{"formula": "tetragonal BaAu2O2", "sg": "I4_1/amd", "xc": "r²SCAN", "hole mass (harmonic mean over directions) [m_e]": 0.472}
{"formula": "rhombohedral Ga4Al3P4As3", "sg": "R3m", "xc": "GGA-PBEsol", "hole mass (harmonic mean over directions) [m_e]": 0.234}
{"formula": "monoclinic Zn3CdSTe3", "sg": "Cm", "xc": "r²SCAN", "hole mass (harmonic mean over directions) [m_e]": 0.263, "highest zone-centre vibration of the computed cell [cm⁻¹]": 280.7, "energy of mixing from Zn4STe3 and Cd4STe3 in the I-42m structure [meV/atom]": 6.653}
{"formula": "orthorhombic RuSbAs", "sg": "Pmn2_1", "xc": "HSE12", "remark": "doubtful", "hole mass (harmonic mean over directions) [m_e]": 0.419}
{"formula": "hexagonal NaAlO2 (sodium aluminate)", "sg": "P6_3/mmc", "xc": "LDA", "remark": "doubtful", "hole mass (harmonic mean over directions) [m_e]": 1.057}
{"formula": "NaSnAlF6", "sg": "P1", "xc": "AM05", "remark": "doubtful", "hole mass (harmonic mean over directions) [m_e]": 2.342}
{"formula": "rhombohedral MgGeN2 (magnesium germanium nitride)", "sg": "R-3m", "xc": "PBEsol+D3", "hole mass (harmonic mean over directions) [m_e]": 0.687, "shear modulus (Hill average) [GPa]": 159.2, "Young's modulus (Hill average) [GPa]": 373.9, "elastic constant C11 [GPa]": 449.9, "elastic constant C12 [GPa]": 103.7}
{"formula": "trigonal BaSr2Mg6N6", "sg": "P-31m", "xc": "r²SCAN", "hole mass (harmonic mean over directions) [m_e]": 0.538, "highest zone-centre vibration of the computed cell [cm⁻¹]": 524.1, "energy of mixing from SrMg2N2 and BaMg2N2 in the P-3m1 structure [meV/atom]": 11.45}
{"formula": "tetragonal LiBeP", "sg": "P4/nmm", "case": "+1.5% strain applied along the [001] axis", "xc": "GGA-PBEsol", "hole mass (harmonic mean over directions) [m_e]": 0.354, "energy relative to the unstrained cell [meV/atom]": 0.830, "uniaxial stress, positive in tension [GPa]": 1.594}
{"formula": "orthorhombic Be2SeS", "sg": "Imma", "xc": "r2SCAN+D3(BJ)", "hole mass (harmonic mean over directions) [m_e]": 0.648, "highest zone-centre vibration of the computed cell [cm⁻¹]": 678.7, "energy of mixing from BeSe and BeS in the P4/nmm structure [meV/atom]": 1.661}
{"formula": "trigonal ZrHfS3Se", "sg": "P3m1", "xc": "r2SCAN+rVV10", "hole mass (harmonic mean over directions) [m_e]": 0.328}
{"formula": "monoclinic Pb2Zn2SSe3", "sg": "Pm", "xc": "optPBE-vdW", "hole mass (harmonic mean over directions) [m_e]": 0.344}
{"formula": "monoclinic Ag2HSeI", "sg": "P2_1/m", "xc": "LDA", "remark": "doubtful: the gap is so narrow that the bands may be inverted", "hole mass (harmonic mean over directions) [m_e]": 0.270}
{"formula": "tetragonal BeSiSb2", "sg": "I-42d", "xc": "GGA-PBEsol", "hole mass (harmonic mean over directions) [m_e]": 0.171, "shear modulus (Hill average) [GPa]": 41.06, "Young's modulus (Hill average) [GPa]": 101.0, "elastic constant C11 [GPa]": 102.3, "elastic constant C12 [GPa]": 43.00}
{"formula": "trigonal CdHgZn2Te4", "sg": "P3m1", "xc": "TASK", "hole mass (harmonic mean over directions) [m_e]": 0.240}
{"formula": "trigonal BaSrSi8O18", "sg": "P312", "xc": "GGA-PBEsol", "hole mass (harmonic mean over directions) [m_e]": 2.042, "shear modulus (Hill average) [GPa]": 73.42, "Young's modulus (Hill average) [GPa]": 187.3, "highest zone-centre vibration of the computed cell [cm⁻¹]": 1145, "energy of mixing from BaSi4O9 and SrSi4O9 in the P-6c2 structure [meV/atom]": 1.430, "Poisson's ratio (Hill average)": 0.275}